Calculations on Hf4Zn2Ga5 (P2/m) with PBEsol yield a formation enthalpy of -0.40 eV atom⁻¹.